Simulation summary

orthorhombic B2Hf2Zn (Cmmm)
functional: r²SCAN
density of states at the Fermi energy including spin-orbit interaction: 0.19 per eV per atom
cohesive energy per atom with spin-orbit coupling (SOC): 5.93 eV/atom

orthorhombic CeKTe6Th (Amm2)
functional: r2SCAN+rVV10
density of states at the Fermi energy including spin-orbit interaction: 0.41 per eV per atom

cubic AgMgPtSc (F-43m)
functional: r²SCAN
density of states at the Fermi energy including spin-orbit interaction: 0.53 per eV per atom

monoclinic Ba2Ni5Sn4 (C2/m)
functional: r²SCAN
density of states at the Fermi energy including spin-orbit interaction: 0.61 per eV per atom